Computed values

At the HSE06 level, a Ca2AsI(11-20) slab (space group R-3m) (4.3 Å thick layer) shows a calculated smallest direct gap of 2.183 eV.

According to HSE06, a hexagonal perovskite CsVCl3(11-20) slab (14.4 Å thick layer) (remark: not the ground state) has a maximum atom-resolved spin moment of 2.640 μ_B.

According to HSE06, a P-on-Bi substitution (P_Bi) (site 2 of 2) in Pd3Bi (space group Pmma) (site fraction 1/8) has a substitution energy of 0.72 eV.

According to HSE06, KScIn2Br6 (space group R3) has a calculated largest gap near E_F of 3.590 eV and a calculated E_gap (HOMO-LUMO) of 3.590 eV.

According to PET-MAD-S 1.6 (machine-learned potential), a Hf5Ga(010) slab (space group Cmmm) (13.1 Å thick layer) has a surface energy per unit area of 2.16 J/m2.

At the PBEsol level, Ga2AlP3 (space group F222) shows an electronic density of states near the Fermi level (within about 0.4 eV) of 0.317 states/eV per atom.

According to WC, the (100) surface of Sc4TiN4 (space group I4/m) (13.9 Å film) (remark: doubtful: it includes the strain energy of another functional's geometry) has a surface energy per unit area of 2.10 J/m2.

At the r2SCAN level, an ordered Sr2.5Ca0.5Zn2(110) slab (space group P4/mmm) (10.9 Å thick layer) shows a work function of 2.72 eV.

According to PBEsol, VCr2Co5 (space group I4/mmm) has a density of 8.928 g/cm^3, an average nearest-neighbor distance ⟨d_NN⟩ of 2.453 angstrom, an a-axis lattice constant of 4.912 angstrom, a c-axis lattice parameter of 6.932 angstrom and a mean Co–neighbor distance (12 nearest neighbors) of 2.454 angstrom.

According to HSE06, the (100) surface of CrRu2 (space group C2/m) (18.5 Å film) (remark: doubtful: it includes the strain energy of another functional's geometry) has a surface energy per unit area of 2.91 J/m2.

According to PBEsol, a PdSeI2(010) slab (space group P-1) (12.8 Å thick layer) has an average nearest-neighbor distance ⟨d_NN⟩ of 2.549 angstrom, a film thickness t from the outermost nuclear positions of 11.95 angstrom and a closest atom–atom distance of 2.404 angstrom.

At the vdW-DF2 level, a Sr-on-Ca substitution (Sr_Ca) (8-fold site) in Ca4MgAg5 (space group P4/mmm) (site fraction 1/16) shows an electronic density of states near the Fermi level (within about 0.4 eV) of 0.578 states/eV per atom.

According to PBEsol, a Zn-on-Ga substitution (Zn_Ga) in PdNiGa (space group P4/nmm) (site fraction 1/8) has an electronic density of states near the Fermi level (within about 0.4 eV) of 0.689 states/eV per atom.

At the optB88-vdW level, the (110) surface of Ba2MgSO6 (space group Fm-3m) (11.0 Å film) (remark: doubtful: it includes the strain energy of another functional's geometry) shows a surface energy per unit area of 1.40 J/m2.

According to HSE06, a Sn-on-Sb substitution (Sn_Sb) in MgCuSb (space group Cmc21) (site fraction 1/8) has a substitution energy of 0.51 eV.

At the GAM level, Zr3C (space group R-3m) shows an electronic density of states near the Fermi level (within about 0.2 eV) of 0.974 states/eV per atom and a mean magnitude of the group velocity on the Fermi surface of 2.607 10⁵ m/s.